| Formula | Symmetry | Theory | Result |
|---|---|---|---|
| RbLiPtCl6 | P312 | r2SCAN+SOC | valence spin splitting 150 meV; conduction spin splitting 19 meV |
| Ag₂O₇S₂ | C2/m, No. 12 | r2SCAN+SOC | valence spin splitting 0.00 meV; valence spin splitting coefficient α 0.00 eV Å; conduction spin splitting 0.00 meV; conduction spin splitting coefficient α 0.00 eV Å |
| C16H36I8N4O4Pb3 | P-1 | r2SCAN+SOC | valence spin splitting 0.00 meV; valence spin splitting coefficient α 0.00 eV Å; conduction spin splitting 0.00 meV; conduction spin splitting coefficient α 0.00 eV Å |
| In2USnO8 | Cmmm | r2SCAN+SOC | valence spin splitting 0.00 meV; valence spin splitting coefficient α 0.00 eV Å; conduction spin splitting 0.00 meV; conduction spin splitting coefficient α 0.00 eV Å |
| CoLi₂RhSn₂Ti₂ | P-4m2, No. 115 | r2SCAN+SOC | valence spin splitting 0.00 meV; conduction spin splitting 0.00 meV |
| Al₂BaO₆Ti | C2/c, No. 15 | r2SCAN+SOC | valence spin splitting 0.00 meV; valence spin splitting coefficient α 0.00 eV Å; conduction spin splitting 0.00 meV; conduction spin splitting coefficient α 0.00 eV Å |
| C13H8Cl2O | C2/c | r2SCAN+SOC | valence spin splitting 0.00 meV; valence spin splitting coefficient α 0.00 eV Å; conduction spin splitting 0.00 meV; conduction spin splitting coefficient α 0.00 eV Å |
| IrSbSe | P21/c | r2SCAN+SOC | valence spin splitting 0.00 meV; valence spin splitting coefficient α 0.00 eV Å; conduction spin splitting 0.00 meV; conduction spin splitting coefficient α 0.00 eV Å |
| BaCsO₄V | Pnma, No. 62 | r2SCAN+SOC | valence spin splitting 0.00 meV; valence spin splitting coefficient α 0.00 eV Å; conduction spin splitting 0.00 meV; conduction spin splitting coefficient α 0.00 eV Å |
| O₁₂Tl₂W₃Zr | C2, No. 5 | r2SCAN+SOC | valence spin splitting 2 meV; conduction spin splitting 120 meV; conduction spin splitting coefficient α 0.45 eV Å |
| AgBSe₂ | P-1, No. 2 | r2SCAN+SOC | valence spin splitting 0.00 meV; valence spin splitting coefficient α 0.00 eV Å; conduction spin splitting 0.00 meV; conduction spin splitting coefficient α 0.00 eV Å |
| C7H8IN | P212121 | r2SCAN+SOC | valence spin splitting 0.00 meV; conduction spin splitting 13 meV |
| AsHRb₂ | Cmcm, No. 63 | r2SCAN+SOC | valence spin splitting 0.00 meV; valence spin splitting coefficient α 0.00 eV Å; conduction spin splitting 0.00 meV; conduction spin splitting coefficient α 0.00 eV Å |
| As₄Fe | C222₁, No. 20 | r2SCAN+SOC | valence spin splitting 16 meV; conduction spin splitting 30 meV |
| AlCuTe₂ | Pm, No. 6 | r2SCAN+SOC | valence spin splitting 0.00 meV; valence spin splitting coefficient α 0.15 eV Å; conduction spin splitting 4 meV; conduction spin splitting coefficient α 0.14 eV Å |
| As₂CuO₇Sc | C2, No. 5 | r2SCAN+SOC | valence spin splitting 9 meV; valence spin splitting coefficient α 0.05 eV Å; conduction spin splitting 0.00 meV |
| tetragonal AuCl₃Cs perovskite | I4/mmm, No. 139 | r2SCAN+SOC | valence spin splitting 0.00 meV; valence spin splitting coefficient α 0.00 eV Å; conduction spin splitting 0.00 meV; conduction spin splitting coefficient α 0.00 eV Å |
| Ca₂ClFO | C2/m, No. 12 | r2SCAN+SOC | valence spin splitting 0.00 meV; valence spin splitting coefficient α 0.00 eV Å; conduction spin splitting 0.00 meV; conduction spin splitting coefficient α 0.00 eV Å |
| C₁₃H₁₉ClO₃ | P2₁, No. 4 | r2SCAN+SOC | valence spin splitting 0.00 meV; conduction spin splitting 0.00 meV |
| La3N2Br3 | Cmcm | r2SCAN+SOC | valence spin splitting 0.00 meV; valence spin splitting coefficient α 0.00 eV Å; conduction spin splitting 0.00 meV; conduction spin splitting coefficient α 0.00 eV Å |
| BBaBiO₄ | P2₁/m, No. 11 | r2SCAN+SOC | valence spin splitting 0.00 meV; valence spin splitting coefficient α 0.00 eV Å; conduction spin splitting 0.00 meV; conduction spin splitting coefficient α 0.00 eV Å |
| H₂KO₂Rb | I4/m, No. 87 | r2SCAN+SOC | valence spin splitting 0.00 meV; valence spin splitting coefficient α 0.00 eV Å; conduction spin splitting 0.00 meV; conduction spin splitting coefficient α 0.00 eV Å |
| CuIn₃P₂Te₂ | P-4m2, No. 115 | r2SCAN+SOC | valence spin splitting 1 meV; valence spin splitting coefficient α 0.20 eV Å; conduction spin splitting 0.00 meV |
| MoNa₂O₄ | Fd-3m, No. 227 | r2SCAN+SOC | valence spin splitting 0.00 meV; valence spin splitting coefficient α 0.00 eV Å; conduction spin splitting 0.00 meV; conduction spin splitting coefficient α 0.00 eV Å |